crystal; space group; method; density of states within about 0.4 eV of the Fermi level [states/eV per atom]; shear modulus (Hill average) [GPa]; Young's modulus (Hill average) [GPa]; elastic constant C11 [GPa]; elastic constant C12 [GPa]; elastic constant C13 [GPa]
hexagonal Zr3C2S; P6_3/mmc; DFT (PBEsol); 0.212; 133.9; 326.6; 357.7; 99.02; 121.0